Simulation summary

Calculations on tetrakis(dimethylamido)zirconium adsorbed on a full inhibitor layer of acetic acid (bound by AcOH + OH* → C2H3O2* + H2O; 4.5 per nm²), less one molecule per cell, on hydroxylated ZrO₂(1̄11) in the monoclinic phase, with 4.5 bridging OH/nm² (1.33 nm² cell) with transition-state theory on optB88-vdW//r2SCAN+rVV10 (remark: not checked against measurements; with estimated vibrations) yield a molecular desorption activation energy from the local Arrhenius slope at 250 °C of 1.25 eV, a 150 °C rate constant for desorption as the intact molecule, as log10(k/s⁻¹) of 7.4, a 250 °C rate constant for desorption as the intact molecule, as log10(k/s⁻¹) of 10.3 and a 350 °C rate constant for desorption as the intact molecule, as log10(k/s⁻¹) of 12.2.
Calculations on an isolated slab of 7 cation layers cleaved from bulk α-Ga₂O₃ (corundum, R3̄c) along the (011̄2) plane (indexed on a 5.0 × 5.0 × 13.4 Å cell, bare) with r2SCAN on r2SCAN+rVV10 geometries (remark: not checked against measurements) yield a surface energy (mean of both faces) of 1.72 J/m², an energy relative to the bulk β (C2/m) phase of 437.1 meV per cation, an energy of the crystal that it was cut from relative to the bulk β (C2/m) phase of 28.6 meV per cation and an abs(E_vac(top face) − E_vac(bottom face)) of 1.33 eV.
With DFT (PBEsol), we obtain for zirconium-doped Pca2_1 HfO₂ (50% of cation sites) with the dopants filling neighbouring cation planes perpendicular to the polar c axis successively (stress-free, Hf16Zr16O64 cell, single domain, axis 1 the long one and 3 along the polarization as counted from fluorite) (remark: not checked against measurements) an elastic stiffness constant C11 of 381 GPa, an elastic stiffness constant C22 of 388 GPa, an elastic stiffness constant C33 of 377 GPa, an elastic stiffness constant C23 of 129 GPa, an elastic stiffness constant C13 of 116 GPa and an elastic stiffness constant C12 of 151 GPa.
Calculations on the gas-phase reaction InMe2Cl + H2O → InMe2(OH) + HCl with PBE0-D3(BJ) (remark: not checked against measurements) yield a ΔrH(298 K) of 98.2 kJ mol⁻¹ and a reaction entropy at a temperature of 298 K and a pressure of 1 bar of 1 J/(mol K).